Computed values

Be2CoHf (space group #225)
functional: MACE-MPA-0 (machine-learned potential)
average volume per atom: 12 A^3/atom

MgP2ZrS6, sheet, on the lattice of MgP2TiS6
functional: DFT-r2SCAN
remark: doubtful: the cells may be in different spin or electronic states, so their differences needn't come from the stated change
vacuum work function: 4.1 eV